Computed values

r2SCAN0 predicts that a Re_Ge center in GeS2 (space group I-42d) (1 in 10) has a computed E_LUMO − E_HOMO of 2.636 eV, a net spin magnetization integrated over the cell of 1 μB and a maximum spin magnetic moment on a single atom of 0.735 μB.
PET-MAD-S 1.6 (machine-learned potential) predicts that Mo3TaTi (space group Fmm2) has an enthalpy of formation of -0.1 eV/atom.
DFT (r2SCAN) gives a neutral Ga-on-Al antisite in Ba2GaAl (space group R3m) (28-atom cell) a N(E) within ~0.4 eV of E_F of 0.750 states/eV per atom.
DFT (r2SCAN) predicts that a (11-20) surface slab of LaMg2Sn2Zn2 (about 9 Å thick (on the ordered crystal's own axes), with Li for the outermost Mg) has a vacuum work function of 3.7 eV.
DFT (PBEsol) gives a V_Al[0] center (site 2 of 2) in Al2As5Ga4P (space group R3) (48-atom cell) (remark: doubtful: the moment doesn't fit the electron count, so bands are partly filled on this k-mesh) a net spin magnetization integrated over the cell of 0.506 μB and a maximum spin magnetic moment on a single atom of 0.057 μB.
vdW-DF-C09 predicts that an O_i[0] center in AlGa5N3Sb3 (space group Cm) (36-atom cell, from the pure elements) (remark: doubtful: it includes the strain energy of another functional's geometry) has an E_f of -2.6 eV.
hybrid DFT (HSE06) predicts that Ge3Se4(110) (space group C2/m) (14.3 Å film) has a N(E) within ~0.2 eV of E_F of 0.160 states/eV per atom.
r2SCAN+SOC gives AgBi2CuIn2(110) (space group F222) (4.8 Å film) (remark: doubtful: it includes the strain energy of another functional's geometry) a surface formation energy of 0.3 J/m².